Q: What does DFT-r2SCAN give for AgLi2AsS4 (space group No. 121)?
A: The volume is 20.8 Å³ per atom.